* AgMgCa4 (P4/mmm, tetragonal), neutral Mg_Ca center (4-fold site), 24-atom cell, from the pure elements: HSE06 hybrid DFT (remark: doubtful: it includes the strain energy of another functional's geometry) E_f 0.11 eV
* Pb4SeTe3 (Pmmm), neutral O interstitial, 32-atom cell, from the pure elements: r2SCAN+rVV10 (remark: doubtful: it includes the strain energy of another functional's geometry) E_f -0.85 eV
* skutterudite Ru4NdSb12, neutral Sb_Ru center, 34-atom cell, from the pure elements: HSE06 hybrid DFT (remark: doubtful: it includes the strain energy of another functional's geometry) E_f 5.71 eV
* PdRb2F3Cl (Amm2, orthorhombic), neutral V_Cl center, 28-atom cell, from the pure elements: DFT (PBEsol) E_f 2.61 eV
* PbLaSbO6 (P312, trigonal), neutral Cu_i center, 27-atom cell, from the pure elements: SevenNet-0 (machine-learned potential) E_f 0.98 eV
* AlFeMn2 (F-43m, cubic), neutral Mn_Fe center, 32-atom cell, from the pure elements: BEEF-vdW (remark: doubtful: it includes the strain energy of another functional's geometry) E_f 0.21 eV
* AlGa3Pt2Sc2 (Cm, monoclinic), neutral V_Sc center (next to 3 Al, 7 Ga and 3 Pt), 32-atom cell, from the pure elements: HSE06 hybrid DFT (remark: doubtful: it includes the strain energy of another functional's geometry) E_f 3.61 eV
* Zr2NaAsTe2 (R-3m, rhombohedral), neutral V_As center, 24-atom cell, from the pure elements: DFT (PBEsol) E_f 4.08 eV
* SnPb3S4 (R-3m, rhombohedral), neutral Sn_Pb center (site 1 of 2), 32-atom cell, from the pure elements: SevenNet-l3i5 (machine-learned potential) E_f 0.25 eV
* Pb2GeBr6 (P-31m, trigonal), neutral Ar_i center, 27-atom cell, from the pure elements: rVV10 E_f 0.97 eV
* TiWO4 (P21, monoclinic), neutral V_Ti center, 24-atom cell, from the pure elements: HSE06 hybrid DFT (remark: doubtful: it includes the strain energy of another functional's geometry) E_f 4.40 eV
* Ir2TiCaGe (I-4m2, tetragonal), neutral Ti_Ca center, 25-atom cell, from the pure elements: DFT (PBEsol) E_f 1.06 eV
* MoZrSeTe3 (P3m1, trigonal), neutral Mo_Zr center, 24-atom cell, from the pure elements: PET-OMAD-S (machine-learned potential) (remark: doubtful: it includes the strain energy of another functional's geometry) E_f 2.19 eV
* ReCoSr2O6 (P21/c, monoclinic), neutral V_O center (site 2 of 3), 40-atom cell, from the pure elements: WC (remark: not the ground state; doubtful: it includes the strain energy of another functional's geometry) E_f 4.69 eV
* NiPd3Ca2As4 (P-4m2, tetragonal), neutral Ni_As center (site 2 of 3), 30-atom cell, from the pure elements: PET-OMat-S (machine-learned potential) E_f 0.70 eV
* PtCo3Sc2 (R-3m, rhombohedral), neutral O_i center, 24-atom cell, from the pure elements: DFT-LDA (remark: doubtful: it includes the strain energy of another functional's geometry) E_f -3.35 eV
* Ag3As2O8 (P-1, triclinic), neutral V_Ag center (4-fold site), 26-atom cell, from the pure elements: DFT (PBEsol) E_f 1.68 eV
* ordered In0.75Al0.25P (I-42m, tetragonal), neutral Al_i center, 32-atom cell, from the pure elements: MACE-MPA-0 (machine-learned potential) E_f 1.75 eV
* Ag2BaSiSe2Te2 (C2, monoclinic), neutral V_Si center, 32-atom cell, from the pure elements: PET-OMAD-S (machine-learned potential) E_f 2.24 eV
* ZnHg3Cd2S6 (P3m1, trigonal), neutral V_S center (site 5 of 6), 48-atom cell, from the pure elements: PET-OMAD-S (machine-learned potential) E_f 1.99 eV
* ordered ZnSe0.5Te0.5 (P3m1, trigonal), neutral Te_Zn center (next to 3 Se and 1 Te), 36-atom cell, from the pure elements: r2SCAN meta-GGA E_f 3.54 eV
* SrYPb6 (Fm-3m), neutral Sr vacancy, 32-atom cell, from the pure elements: r2SCAN meta-GGA E_f 1.96 eV
* ordered MoS1.5Te0.5 (P2/m, monoclinic), neutral V_S center (site 3 of 3), 24-atom cell, from the pure elements: PET-OMat-S+D3(BJ) (machine-learned potential) E_f 3.41 eV
* Zr5Si3N (P-31m, trigonal), neutral V_N center, 54-atom cell, from the pure elements: r2SCAN meta-GGA E_f 3.23 eV
* Ga2ZnRhSc4 (R-3m, rhombohedral), neutral V_Zn center, 32-atom cell, from the pure elements: r2SCAN meta-GGA E_f 1.35 eV
* Co2Pd3Ni3 (Cm), neutral Pd vacancy (next to 2 Co, 6 Ni and 4 Pd), 24-atom cell, from the pure elements: SOGGA (remark: doubtful: it includes the strain energy of another functional's geometry) E_f 2.14 eV
* Ba2Pd6SiP (R-3m), neutral Ba interstitial, 30-atom cell, from the pure elements: r2SCAN meta-GGA E_f 3.12 eV
* LiLaC2O6 (C2/c), neutral Li-on-La antisite, 40-atom cell, from the pure elements: PBEsol+D3(BJ) (remark: doubtful: it includes the strain energy of another functional's geometry) E_f 9.29 eV
* Al9CoRuMo (P1, triclinic), neutral V_Al center (site 4 of 5), 36-atom cell, from the pure elements: DFT (PBEsol) E_f 1.34 eV
* Pd5MgSrP2 (P4/mmm, tetragonal), neutral Mg_i center, 36-atom cell, from the pure elements: HSE06 hybrid DFT (remark: doubtful: it includes the strain energy of another functional's geometry) E_f 2.37 eV
* Ti2LaSrO6 (I-42m, tetragonal), neutral La_Sr center, 40-atom cell, from the pure elements: DFT (PBEsol) E_f -0.19 eV
* ordered In0.5Ga0.5As (P-4m2, tetragonal), neutral Ga_In center, 32-atom cell, from the pure elements: DFT (PBEsol) E_f -0.23 eV